Relaxed structures from a DFT study of atomic O adsorbed on Ir(211) precovered with 1.6 acac per nm²

They can include metastable forms and reference structures, such as a clean host or a free molecule. Learned potentials proposed many of the starting structures, and made any amorphous part.

A slab (C15H21Ir120O7), relaxed in rev-vdW-DF2 with the first 60 atoms held:
163
Lattice="13.643 0 0 -2.7286 13.3674 0 0 0 27.5" pbc="T T F"
Ir 6.822 0 6
Ir -0.273 1.337 6
Ir 6.276 2.674 6
Ir -0.819 4.01 6
Ir 5.73 5.347 6
Ir -1.364 6.684 6
Ir 5.184 8.02 6
Ir -1.91 9.357 6
Ir 4.639 10.694 6
Ir -2.456 12.031 6
Ir 2.183 0.446 6.788
Ir 8.732 1.782 6.788
Ir 1.637 3.119 6.788
Ir 8.186 4.456 6.788
Ir 1.091 5.792 6.788
Ir 7.64 7.129 6.788
Ir 0.546 8.466 6.788
Ir 7.094 9.803 6.788
Ir 0 11.139 6.788
Ir 6.549 12.476 6.788
Ir 11.187 0.891 7.575
Ir 4.093 2.228 7.575
Ir 10.642 3.565 7.575
Ir 3.547 4.901 7.575
Ir 10.096 6.238 7.575
Ir 3.002 7.575 7.575
Ir 9.55 8.912 7.575
Ir 2.456 10.248 7.575
Ir 9.004 11.585 7.575
Ir 1.91 12.922 7.575
Ir 0 0 8.363
Ir 6.549 1.337 8.363
Ir -0.546 2.674 8.363
Ir 6.003 4.01 8.363
Ir -1.091 5.347 8.363
Ir 5.457 6.684 8.363
Ir -1.637 8.02 8.363
Ir 4.912 9.357 8.363
Ir -2.183 10.694 8.363
Ir 4.366 12.031 8.363
Ir 9.004 0.446 9.151
Ir 1.91 1.782 9.151
Ir 8.459 3.119 9.151
Ir 1.364 4.456 9.151
Ir 7.913 5.792 9.151
Ir 0.819 7.129 9.151
Ir 7.367 8.466 9.151
Ir 0.273 9.803 9.151
Ir 6.822 11.139 9.151
Ir -0.273 12.476 9.151
Ir 4.366 0.891 9.938
Ir 10.914 2.228 9.938
Ir 3.82 3.565 9.938
Ir 10.369 4.901 9.938
Ir 3.274 6.238 9.938
Ir 9.823 7.575 9.938
Ir 2.729 8.912 9.938
Ir 9.277 10.248 9.938
Ir 2.183 11.585 9.938
Ir 8.732 12.922 9.938
Ir 13.335 1.327 10.721
Ir 6.252 2.675 10.719
Ir 12.797 4.009 10.712
Ir 5.695 5.337 10.716
Ir 12.249 6.68 10.717
Ir 5.157 8.018 10.716
Ir 11.704 9.354 10.716
Ir 4.604 10.689 10.711
Ir 11.161 12.028 10.718
Ir 4.066 13.365 10.712
Ir -0.024 11.134 11.45
Ir 2.153 0.442 11.455
Ir 8.714 1.779 11.451
Ir 1.606 3.11 11.461
Ir 8.161 4.456 11.462
Ir 1.072 5.786 11.457
Ir 7.604 7.123 11.452
Ir 0.513 8.467 11.466
Ir 7.059 9.8 11.46
Ir 6.52 12.474 11.46
Ir 3.005 7.572 12.25
Ir 4.102 2.231 12.297
Ir 10.654 3.57 12.278
Ir 3.558 4.882 12.315
Ir 10.102 6.244 12.328
Ir 9.553 8.907 12.265
Ir 2.464 10.258 12.313
Ir 9.011 11.589 12.299
Ir 1.911 12.918 12.264
Ir 11.192 0.889 12.35
Ir 6.563 1.335 13.11
Ir 13.087 2.677 13.081
Ir 6.023 4.015 13.14
Ir -1.072 5.338 13.117
Ir 5.447 6.67 13.117
Ir -1.627 8.031 13.123
Ir 4.912 9.363 13.127
Ir -2.172 10.686 13.11
Ir 4.356 12.032 13.104
Ir -2.712 13.364 13.151
Ir 8.435 3.102 13.745
Ir 8.999 0.45 13.779
Ir 1.86 1.787 13.768
Ir 1.367 4.474 13.783
Ir 7.889 5.815 13.781
Ir 0.752 7.115 13.76
Ir 7.321 8.442 13.76
Ir 0.305 9.812 13.793
Ir 6.758 11.155 13.767
Ir -0.313 12.46 13.762
Ir 4.289 0.868 14.529
Ir 9.181 10.219 14.534
Ir 3.756 3.558 14.554
Ir 10.298 4.902 14.575
Ir 3.209 6.202 14.602
Ir 9.723 7.58 14.573
Ir 2.662 8.912 14.609
Ir 2.111 11.572 14.578
Ir 8.675 12.883 14.56
Ir 10.82 2.202 14.656
O 3.164 7.604 15.921
O 12.45 2.773 16.002
H 7.269 0.773 16.285
H -1.535 10.09 16.345
C 5.177 0.292 16.387
O 9.806 2.682 16.404
O 10.158 8.274 16.423
C 10.016 9.632 16.417
O 2.6 12.306 16.395
C 12.37 3.918 16.534
C 11.159 4.713 16.527
C 3.79 0.8 16.58
O 3.695 3.211 16.637
C 9.863 4.016 16.559
C 8.629 10.144 16.579
O 8.573 12.556 16.626
H 6.238 2.135 16.799
H 11.082 11.465 16.846
H 3.095 0.01 16.892
C 6.383 1.049 16.876
H 7.765 4.338 16.882
H 0.115 5.488 16.929
H 7.918 9.358 16.865
C 11.219 10.378 16.926
H 0.819 3.84 16.997
H 11.216 5.683 17.03
C 3.51 2.093 17.2
C -0.062 4.446 17.239
C 8.324 11.443 17.175
C 8.724 4.598 17.355
H 8.804 5.691 17.422
H 6.576 0.778 17.93
H 11.393 10.104 17.982
H -0.232 4.449 18.329
H 6.549 11.203 18.307
H 8.738 4.167 18.371
H 1.877 1.74 18.516
C 7.604 11.478 18.488
C 2.917 2.107 18.577
H 7.631 12.488 18.912
H 2.912 3.124 18.985
H 3.458 1.423 19.248
H 8.014 10.742 19.195

A slab (C15H21Ir120O7), relaxed in rev-vdW-DF2 with the first 60 atoms held:
163
Lattice="13.643 0 0 -2.7286 13.3674 0 0 0 27.5" pbc="T T F"
Ir 6.822 0 6
Ir -0.273 1.337 6
Ir 6.276 2.674 6
Ir -0.819 4.01 6
Ir 5.73 5.347 6
Ir -1.364 6.684 6
Ir 5.184 8.02 6
Ir -1.91 9.357 6
Ir 4.639 10.694 6
Ir -2.456 12.031 6
Ir 2.183 0.446 6.788
Ir 8.732 1.782 6.788
Ir 1.637 3.119 6.788
Ir 8.186 4.456 6.788
Ir 1.091 5.792 6.788
Ir 7.64 7.129 6.788
Ir 0.546 8.466 6.788
Ir 7.094 9.803 6.788
Ir 0 11.139 6.788
Ir 6.549 12.476 6.788
Ir 11.187 0.891 7.575
Ir 4.093 2.228 7.575
Ir 10.642 3.565 7.575
Ir 3.547 4.901 7.575
Ir 10.096 6.238 7.575
Ir 3.002 7.575 7.575
Ir 9.55 8.912 7.575
Ir 2.456 10.248 7.575
Ir 9.004 11.585 7.575
Ir 1.91 12.922 7.575
Ir 0 0 8.363
Ir 6.549 1.337 8.363
Ir -0.546 2.674 8.363
Ir 6.003 4.01 8.363
Ir -1.091 5.347 8.363
Ir 5.457 6.684 8.363
Ir -1.637 8.02 8.363
Ir 4.912 9.357 8.363
Ir -2.183 10.694 8.363
Ir 4.366 12.031 8.363
Ir 9.004 0.446 9.151
Ir 1.91 1.782 9.151
Ir 8.459 3.119 9.151
Ir 1.364 4.456 9.151
Ir 7.913 5.792 9.151
Ir 0.819 7.129 9.151
Ir 7.367 8.466 9.151
Ir 0.273 9.803 9.151
Ir 6.822 11.139 9.151
Ir -0.273 12.476 9.151
Ir 4.366 0.891 9.938
Ir 10.914 2.228 9.938
Ir 3.82 3.565 9.938
Ir 10.369 4.901 9.938
Ir 3.274 6.238 9.938
Ir 9.823 7.575 9.938
Ir 2.729 8.912 9.938
Ir 9.277 10.248 9.938
Ir 2.183 11.585 9.938
Ir 8.732 12.922 9.938
Ir 13.342 1.329 10.722
Ir 6.248 2.674 10.713
Ir 12.797 4.005 10.712
Ir 5.698 5.338 10.715
Ir 12.257 6.685 10.71
Ir 5.162 8.018 10.713
Ir 11.699 9.35 10.718
Ir 4.607 10.691 10.715
Ir 11.157 12.029 10.722
Ir 4.069 13.361 10.709
Ir 8.708 1.771 11.447
Ir 8.162 4.447 11.448
Ir 2.16 0.443 11.452
Ir 1.608 3.114 11.46
Ir 1.074 5.787 11.458
Ir 7.611 7.126 11.458
Ir 0.512 8.466 11.47
Ir 7.054 9.807 11.488
Ir -0.037 11.132 11.46
Ir 6.525 12.466 11.486
Ir 3.006 7.573 12.248
Ir 11.194 0.901 12.344
Ir 4.098 2.234 12.297
Ir 10.645 3.552 12.295
Ir 3.562 4.886 12.319
Ir 10.106 6.236 12.265
Ir 9.565 8.9 12.32
Ir 2.466 10.261 12.316
Ir 8.998 11.583 12.291
Ir 1.911 12.92 12.266
Ir 0.018 0.003 13.139
Ir 6.546 1.342 13.108
Ir -0.543 2.683 13.108
Ir 6.022 4.013 13.141
Ir -1.063 5.35 13.1
Ir 5.456 6.684 13.12
Ir -1.638 8.03 13.137
Ir 4.904 9.346 13.1
Ir -2.18 10.685 13.115
Ir 4.37 12.036 13.103
Ir 8.951 0.481 13.77
Ir 1.858 1.787 13.769
Ir 8.418 3.099 13.762
Ir 1.367 4.478 13.785
Ir 7.869 5.786 13.75
Ir 0.757 7.119 13.76
Ir 7.381 8.449 13.78
Ir 0.308 9.813 13.796
Ir 6.793 11.126 13.835
Ir -0.312 12.464 13.766
Ir 4.283 0.869 14.53
Ir 10.32 4.912 14.513
Ir 10.875 2.246 14.578
Ir 3.757 3.559 14.555
Ir 3.214 6.206 14.603
Ir 9.744 7.528 14.592
Ir 2.664 8.92 14.615
Ir 9.244 10.229 14.551
Ir 2.119 11.573 14.583
Ir 8.649 12.906 14.588
O 3.178 7.613 15.917
O 6.252 11.095 15.903
H 7.261 0.833 16.277
C 5.18 0.317 16.382
H -0.018 4.076 16.354
O 2.629 12.333 16.391
H -0.337 2.327 16.496
C 11.127 4.96 16.482
C 9.793 5.538 16.547
H 11.956 5.673 16.54
O 9.744 6.907 16.51
O 9.371 10.675 16.489
C 9.278 12.025 16.534
C 3.786 0.802 16.584
O 3.681 3.213 16.631
C 11.529 3.554 16.562
H -2.269 12.47 16.576
C 7.954 12.666 16.584
O 10.698 2.542 16.664
H 6.209 2.183 16.78
C -0.651 3.319 16.842
H 7.677 5.24 16.767
C 6.748 11.844 16.776
H 3.106 0.002 16.904
C 6.371 1.099 16.87
H 8.675 3.793 17.143
H 10.67 0.237 17.153
H 13.062 0.406 17.239
C 3.488 2.096 17.194
C 8.616 4.886 17.219
C 10.472 12.688 17.169
H 6.562 0.845 17.928
H -0.498 3.395 17.935
H 5.061 11.463 18.04
C 6.082 11.858 18.116
H 10.614 12.269 18.181
H 8.615 5.179 18.284
H 1.828 1.75 18.477
H 6.08 12.873 18.537
C 2.867 2.116 18.558
H 6.67 11.22 18.799
H 2.852 3.136 18.959
H 3.391 1.435 19.244

A slab (C15H21Ir120O7), relaxed in rev-vdW-DF2 with the first 60 atoms held:
163
Lattice="13.643 0 0 -2.7286 13.3674 0 0 0 27.5" pbc="T T F"
Ir 6.822 0 6
Ir -0.273 1.337 6
Ir 6.276 2.674 6
Ir -0.819 4.01 6
Ir 5.73 5.347 6
Ir -1.364 6.684 6
Ir 5.184 8.02 6
Ir -1.91 9.357 6
Ir 4.639 10.694 6
Ir -2.456 12.031 6
Ir 2.183 0.446 6.788
Ir 8.732 1.782 6.788
Ir 1.637 3.119 6.788
Ir 8.186 4.456 6.788
Ir 1.091 5.792 6.788
Ir 7.64 7.129 6.788
Ir 0.546 8.466 6.788
Ir 7.094 9.803 6.788
Ir 0 11.139 6.788
Ir 6.549 12.476 6.788
Ir 11.187 0.891 7.575
Ir 4.093 2.228 7.575
Ir 10.642 3.565 7.575
Ir 3.547 4.901 7.575
Ir 10.096 6.238 7.575
Ir 3.002 7.575 7.575
Ir 9.55 8.912 7.575
Ir 2.456 10.248 7.575
Ir 9.004 11.585 7.575
Ir 1.91 12.922 7.575
Ir 0 0 8.363
Ir 6.549 1.337 8.363
Ir -0.546 2.674 8.363
Ir 6.003 4.01 8.363
Ir -1.091 5.347 8.363
Ir 5.457 6.684 8.363
Ir -1.637 8.02 8.363
Ir 4.912 9.357 8.363
Ir -2.183 10.694 8.363
Ir 4.366 12.031 8.363
Ir 9.004 0.446 9.151
Ir 1.91 1.782 9.151
Ir 8.459 3.119 9.151
Ir 1.364 4.456 9.151
Ir 7.913 5.792 9.151
Ir 0.819 7.129 9.151
Ir 7.367 8.466 9.151
Ir 0.273 9.803 9.151
Ir 6.822 11.139 9.151
Ir -0.273 12.476 9.151
Ir 4.366 0.891 9.938
Ir 10.914 2.228 9.938
Ir 3.82 3.565 9.938
Ir 10.369 4.901 9.938
Ir 3.274 6.238 9.938
Ir 9.823 7.575 9.938
Ir 2.729 8.912 9.938
Ir 9.277 10.248 9.938
Ir 2.183 11.585 9.938
Ir 8.732 12.922 9.938
Ir 13.344 1.334 10.716
Ir 6.249 2.673 10.715
Ir 12.787 4 10.718
Ir 5.699 5.34 10.72
Ir 12.254 6.684 10.714
Ir 5.157 8.014 10.717
Ir 11.7 9.351 10.716
Ir 4.603 10.691 10.712
Ir 11.16 12.028 10.719
Ir 4.066 13.363 10.712
Ir 2.163 0.445 11.451
Ir 8.71 1.781 11.45
Ir 1.606 3.113 11.459
Ir 8.164 4.451 11.46
Ir 1.062 5.781 11.463
Ir 7.611 7.128 11.465
Ir 0.525 8.468 11.459
Ir 7.056 9.795 11.453
Ir -0.034 11.133 11.456
Ir 6.519 12.475 11.459
Ir 3.006 7.572 12.245
Ir 11.194 0.895 12.3
Ir 4.098 2.233 12.296
Ir 3.56 4.883 12.318
Ir 10.109 6.242 12.28
Ir 9.555 8.914 12.325
Ir 2.467 10.26 12.315
Ir 9.007 11.579 12.266
Ir 1.91 12.921 12.264
Ir 10.649 3.561 12.351
Ir 0.015 0 13.12
Ir 6.543 1.337 13.099
Ir -0.543 2.681 13.133
Ir 6.021 4.009 13.134
Ir -1.085 5.339 13.088
Ir 5.459 6.679 13.124
Ir -1.618 8.033 13.114
Ir 4.902 9.355 13.115
Ir -2.176 10.685 13.115
Ir 4.379 12.032 13.125
Ir 7.89 5.785 13.75
Ir 8.944 0.464 13.766
Ir 1.855 1.785 13.768
Ir 8.45 3.113 13.777
Ir 1.368 4.472 13.789
Ir 0.757 7.117 13.753
Ir 7.345 8.484 13.783
Ir 0.305 9.809 13.795
Ir 6.779 11.115 13.762
Ir -0.311 12.464 13.763
Ir 4.283 0.869 14.531
Ir 8.645 12.894 14.537
Ir 10.851 2.188 14.564
Ir 3.76 3.558 14.554
Ir 10.275 4.877 14.65
Ir 3.209 6.208 14.6
Ir 9.758 7.577 14.578
Ir 2.659 8.911 14.609
Ir 9.177 10.248 14.572
Ir 2.114 11.574 14.579
O 3.147 7.603 15.929
O 11.895 5.409 15.995
H 7.258 0.762 16.278
H -2.046 12.711 16.294
C 5.171 0.299 16.388
O 9.261 5.355 16.398
O 9.629 10.933 16.421
O 2.594 12.313 16.398
C 9.503 12.292 16.407
C 11.833 6.549 16.542
C 10.637 7.369 16.522
C 3.785 0.81 16.585
O 10.8 1.875 16.633
O 3.706 3.22 16.631
C 9.332 6.686 16.563
H -0.169 7.872 16.631
C 8.13 12.833 16.586
H 13.339 0.745 16.803
H 6.247 2.142 16.789
H 3.093 0.021 16.906
C 6.38 1.054 16.873
H 7.24 7.005 16.922
H 7.408 12.062 16.888
C 10.727 13.022 16.893
H 10.707 8.335 17.03
C 10.614 0.767 17.211
C 3.506 2.107 17.196
C -0.585 7.045 17.239
H 0.171 6.254 17.309
C 8.207 7.275 17.372
H 8.288 8.368 17.427
H 6.565 0.787 17.93
H 10.914 12.751 17.949
H -0.823 7.456 18.231
H 8.24 6.855 18.392
H 1.833 1.836 18.476
H 9.084 0.327 18.625
C 10.08 0.801 18.61
C 2.892 2.136 18.564
H 9.994 1.835 18.964
H 2.934 3.149 18.981
H 3.378 1.415 19.237
H 10.719 0.213 19.286

A slab (C15H21Ir120O7), relaxed in rev-vdW-DF2 with the first 60 atoms held:
163
Lattice="13.643 0 0 -2.7286 13.3674 0 0 0 27.5" pbc="T T F"
Ir 6.822 0 6
Ir -0.273 1.337 6
Ir 6.276 2.674 6
Ir -0.819 4.01 6
Ir 5.73 5.347 6
Ir -1.364 6.684 6
Ir 5.184 8.02 6
Ir -1.91 9.357 6
Ir 4.639 10.694 6
Ir -2.456 12.031 6
Ir 2.183 0.446 6.788
Ir 8.732 1.782 6.788
Ir 1.637 3.119 6.788
Ir 8.186 4.456 6.788
Ir 1.091 5.792 6.788
Ir 7.64 7.129 6.788
Ir 0.546 8.466 6.788
Ir 7.094 9.803 6.788
Ir 0 11.139 6.788
Ir 6.549 12.476 6.788
Ir 11.187 0.891 7.575
Ir 4.093 2.228 7.575
Ir 10.642 3.565 7.575
Ir 3.547 4.901 7.575
Ir 10.096 6.238 7.575
Ir 3.002 7.575 7.575
Ir 9.55 8.912 7.575
Ir 2.456 10.248 7.575
Ir 9.004 11.585 7.575
Ir 1.91 12.922 7.575
Ir 0 0 8.363
Ir 6.549 1.337 8.363
Ir -0.546 2.674 8.363
Ir 6.003 4.01 8.363
Ir -1.091 5.347 8.363
Ir 5.457 6.684 8.363
Ir -1.637 8.02 8.363
Ir 4.912 9.357 8.363
Ir -2.183 10.694 8.363
Ir 4.366 12.031 8.363
Ir 9.004 0.446 9.151
Ir 1.91 1.782 9.151
Ir 8.459 3.119 9.151
Ir 1.364 4.456 9.151
Ir 7.913 5.792 9.151
Ir 0.819 7.129 9.151
Ir 7.367 8.466 9.151
Ir 0.273 9.803 9.151
Ir 6.822 11.139 9.151
Ir -0.273 12.476 9.151
Ir 4.366 0.891 9.938
Ir 10.914 2.228 9.938
Ir 3.82 3.565 9.938
Ir 10.369 4.901 9.938
Ir 3.274 6.238 9.938
Ir 9.823 7.575 9.938
Ir 2.729 8.912 9.938
Ir 9.277 10.248 9.938
Ir 2.183 11.585 9.938
Ir 8.732 12.922 9.938
Ir 13.338 1.331 10.718
Ir 6.253 2.671 10.718
Ir 12.794 4.008 10.72
Ir 5.698 5.338 10.711
Ir 12.251 6.676 10.723
Ir 5.159 8.017 10.715
Ir 11.706 9.35 10.714
Ir 4.606 10.69 10.711
Ir 11.163 12.029 10.712
Ir 4.069 13.364 10.708
Ir 7.063 9.793 11.449
Ir 2.148 0.437 11.461
Ir 8.708 1.79 11.48
Ir 1.602 3.114 11.464
Ir 8.157 4.444 11.492
Ir 1.069 5.785 11.46
Ir 7.609 7.118 11.458
Ir 0.517 8.464 11.463
Ir -0.022 11.135 11.453
Ir 6.526 12.475 11.455
Ir 11.203 0.883 12.323
Ir 4.094 2.229 12.269
Ir 10.639 3.569 12.292
Ir 3.558 4.892 12.316
Ir 10.103 6.252 12.344
Ir 3.005 7.574 12.25
Ir 9.553 8.902 12.294
Ir 2.465 10.265 12.317
Ir 9.014 11.583 12.265
Ir 1.909 12.92 12.276
Ir 6.561 1.327 13.087
Ir 13.094 2.682 13.116
Ir 5.996 4.015 13.118
Ir -1.066 5.341 13.138
Ir 5.442 6.682 13.119
Ir -1.618 8.031 13.124
Ir 4.911 9.366 13.122
Ir -2.16 10.699 13.094
Ir 4.378 12.041 13.115
Ir -2.725 13.365 13.149
Ir 9.012 0.429 13.776
Ir 1.864 1.777 13.767
Ir 8.438 3.108 13.834
Ir 1.387 4.463 13.792
Ir 7.859 5.827 13.772
Ir 0.758 7.119 13.759
Ir 7.323 8.454 13.766
Ir 0.286 9.803 13.785
Ir 6.774 11.131 13.75
Ir -0.294 12.472 13.775
Ir 4.328 0.89 14.531
Ir 9.224 10.261 14.514
Ir 10.883 2.213 14.55
Ir 3.749 3.552 14.587
Ir 10.294 4.898 14.584
Ir 3.214 6.203 14.617
Ir 9.785 7.6 14.574
Ir 2.659 8.919 14.601
Ir 2.119 11.572 14.559
Ir 8.652 12.876 14.588
O 7.88 3.161 15.932
O 3.166 7.612 15.918
C 5.416 1.056 16.323
H 6.184 1.84 16.307
H -1.117 9.366 16.36
C 4.05 1.591 16.544
O 10.861 2.594 16.509
O 3.937 2.951 16.513
C 10.871 3.942 16.549
C 10.031 10.301 16.481
C 8.701 10.889 16.548
H 10.867 11.006 16.539
O 2.746 12.016 16.521
O 8.658 12.259 16.513
H -0.642 4.212 16.587
C 9.612 4.697 16.605
H -1.468 7.628 16.561
C 10.421 8.89 16.568
C 8.308 4.048 16.719
O 9.574 7.891 16.657
H 6.584 10.593 16.758
C 11.875 8.637 16.868
C 3.18 13.158 16.859
H 2.013 1.159 17.05
H 7.574 9.15 17.15
H 7.978 0.038 17.203
C 12.117 4.527 17.161
H 9.683 5.641 17.155
H 12.079 5.622 17.192
C 7.521 10.244 17.218
C 3.023 0.901 17.4
H 0.413 13.177 17.369
H 7.175 5.564 17.662
H 6.453 3.933 17.803
C 7.396 4.493 17.82
C 4.34 13.2 17.803
H -1.618 8.746 17.958
H 12.221 4.138 18.189
H 7.516 10.542 18.282
H 4.469 12.234 18.305
H 3.124 1.251 18.443
H 6.973 0.651 18.531
H 7.891 4.412 18.8

A slab (C15H21Ir120O6), relaxed in rev-vdW-DF2 with the first 60 atoms held:
162
Lattice="13.643 0 0 -2.7286 13.3674 0 0 0 27.5" pbc="T T F"
Ir 6.822 0 6
Ir -0.273 1.337 6
Ir 6.276 2.674 6
Ir -0.819 4.01 6
Ir 5.73 5.347 6
Ir -1.364 6.684 6
Ir 5.184 8.02 6
Ir -1.91 9.357 6
Ir 4.639 10.694 6
Ir -2.456 12.031 6
Ir 2.183 0.446 6.788
Ir 8.732 1.782 6.788
Ir 1.637 3.119 6.788
Ir 8.186 4.456 6.788
Ir 1.091 5.792 6.788
Ir 7.64 7.129 6.788
Ir 0.546 8.466 6.788
Ir 7.094 9.803 6.788
Ir 0 11.139 6.788
Ir 6.549 12.476 6.788
Ir 11.187 0.891 7.575
Ir 4.093 2.228 7.575
Ir 10.642 3.565 7.575
Ir 3.547 4.901 7.575
Ir 10.096 6.238 7.575
Ir 3.002 7.575 7.575
Ir 9.55 8.912 7.575
Ir 2.456 10.248 7.575
Ir 9.004 11.585 7.575
Ir 1.91 12.922 7.575
Ir 0 0 8.363
Ir 6.549 1.337 8.363
Ir -0.546 2.674 8.363
Ir 6.003 4.01 8.363
Ir -1.091 5.347 8.363
Ir 5.457 6.684 8.363
Ir -1.637 8.02 8.363
Ir 4.912 9.357 8.363
Ir -2.183 10.694 8.363
Ir 4.366 12.031 8.363
Ir 9.004 0.446 9.151
Ir 1.91 1.782 9.151
Ir 8.459 3.119 9.151
Ir 1.364 4.456 9.151
Ir 7.913 5.792 9.151
Ir 0.819 7.129 9.151
Ir 7.367 8.466 9.151
Ir 0.273 9.803 9.151
Ir 6.822 11.139 9.151
Ir -0.273 12.476 9.151
Ir 4.366 0.891 9.938
Ir 10.914 2.228 9.938
Ir 3.82 3.565 9.938
Ir 10.369 4.901 9.938
Ir 3.274 6.238 9.938
Ir 9.823 7.575 9.938
Ir 2.729 8.912 9.938
Ir 9.277 10.248 9.938
Ir 2.183 11.585 9.938
Ir 8.732 12.922 9.938
Ir 13.34 1.328 10.721
Ir 6.25 2.674 10.714
Ir 12.796 4.005 10.713
Ir 5.7 5.345 10.722
Ir 12.256 6.684 10.71
Ir 5.16 8.017 10.713
Ir 11.698 9.349 10.718
Ir 4.612 10.685 10.721
Ir 11.155 12.03 10.722
Ir 4.071 13.362 10.709
Ir 8.711 1.772 11.448
Ir 8.159 4.448 11.447
Ir 2.157 0.443 11.454
Ir 1.603 3.112 11.458
Ir 1.068 5.786 11.455
Ir 7.616 7.126 11.451
Ir 0.507 8.464 11.467
Ir 7.063 9.808 11.483
Ir -0.041 11.133 11.458
Ir 6.525 12.466 11.485
Ir 11.192 0.9 12.345
Ir 4.098 2.229 12.296
Ir 10.64 3.553 12.296
Ir 3.565 4.866 12.303
Ir 10.105 6.235 12.265
Ir 3.009 7.573 12.26
Ir 9.563 8.9 12.322
Ir 2.46 10.284 12.299
Ir 8.999 11.583 12.292
Ir 1.91 12.925 12.261
Ir 0.02 0.003 13.139
Ir 6.544 1.342 13.111
Ir 13.095 2.678 13.111
Ir 6.017 4.011 13.145
Ir -1.07 5.357 13.096
Ir 5.457 6.692 13.147
Ir 12.002 8.022 13.131
Ir 4.91 9.343 13.12
Ir -2.182 10.686 13.12
Ir 4.366 12.036 13.108
Ir 7.864 5.785 13.748
Ir 8.949 0.479 13.769
Ir 1.853 1.798 13.768
Ir 8.416 3.099 13.761
Ir 1.349 4.463 13.78
Ir 0.797 7.125 13.78
Ir 7.372 8.446 13.774
Ir 0.286 9.817 13.794
Ir 6.789 11.128 13.834
Ir -0.31 12.454 13.765
Ir 4.277 0.869 14.53
Ir 10.317 4.912 14.515
Ir 3.172 6.248 14.503
Ir 2.642 8.862 14.507
Ir 9.243 10.229 14.55
Ir 10.873 2.245 14.579
Ir 3.752 3.561 14.559
Ir 9.738 7.528 14.593
Ir 2.116 11.571 14.589
Ir 8.648 12.907 14.589
O 6.249 11.101 15.907
H 7.25 0.847 16.284
H -0.02 4.071 16.345
C 5.171 0.326 16.383
O 2.622 12.341 16.39
H -0.341 2.323 16.502
C 11.124 4.959 16.483
C 9.791 5.538 16.547
H 11.955 5.672 16.539
O 9.743 6.908 16.511
O 9.36 10.668 16.491
C 9.275 12.018 16.533
C 3.774 0.807 16.585
O 3.667 3.218 16.63
C 11.526 3.553 16.562
H -2.269 12.448 16.575
C 7.955 12.668 16.586
O 10.694 2.542 16.665
H 6.193 2.194 16.782
C -0.654 3.318 16.841
H 7.675 5.241 16.765
C 6.743 11.856 16.775
H 3.096 0.005 16.905
C 6.358 1.111 16.874
H 8.672 3.794 17.143
H 10.677 0.239 17.155
H 13.072 0.395 17.23
C 3.473 2.101 17.192
C 8.614 4.887 17.218
C 10.473 12.676 17.166
H 6.546 0.859 17.934
H -0.498 3.403 17.933
H 5.041 11.504 18.029
C 6.064 11.891 18.109
H 10.611 12.261 18.18
H 8.612 5.18 18.283
H 1.829 1.706 18.484
H 6.065 12.912 18.517
C 2.85 2.119 18.556
H 6.642 11.26 18.806
H 2.794 3.144 18.94
H 3.405 1.474 19.253
